DFT results

With r2SCAN-D4//ωB97X-D3(BJ), we obtain for the gas-phase dissociation MoO2Cl(OiPr) → MoO2(OiPr) + Cl (remark: not checked against measurements) a bond dissociation energy (BDE) at 0 K of 4.47 eV. Calculations on the SbBr + Cl channel of gas-phase SbClBr dissociation with ωB97M-V//ωB97X-D3(BJ) (remark: not checked against measurements) yield a bond dissociation energy (BDE) at 0 K of 3.19 eV. Calculations on the CH3CF2 + F channel of gas-phase CH3CF3 dissociation (parent molecule: 1,1,1-trifluoroethane) with ωB97M-V//ωB97X-D3(BJ) (remark: not checked against measurements) yield a bond dissociation energy (BDE) at 0 K of 5.47 eV. With ωB97M-V//ωB97X-D3(BJ), we obtain for the gas-phase dissociation CF3CHFCF3 → i-C3F7 + H (parent molecule: 1,1,1,2,3,3,3-heptafluoropropane) (remark: not checked against measurements) a bond dissociation energy (BDE) at 0 K of 4.32 eV.